First-principles data

triclinic BaCaHgP2 (P1), P1-ordered, unlike-pair fraction 57%; DFT (PBEsol); energy relative to the Cmc21 order: 51.01 meV/atom